First-principles data

Formula & Space group & Case & Method & Result \\
\hline
MoHfN$_{2}$ & P-6m2 & - & DFT (PBEsol) & average DOS within approximately ±0.2 eV of the Fermi level 0.612 states/eV per atom; average electron speed at the Fermi level 2.858 10⁵ m/s; modulus of rigidity (Hill average) 133.4 GPa; modulus of elasticity (Hill average) 350.2 GPa; elastic tensor component C$_{11}$ 503.3 GPa; elastic tensor component C$_{12}$ 202.5 GPa \\
GeSSe & P2/m & two-dimensional (2D) nanosheet, 4-layer & PBE+D3 & average DOS within approximately ±0.2 eV of the Fermi level 0.110 states/eV per atom \\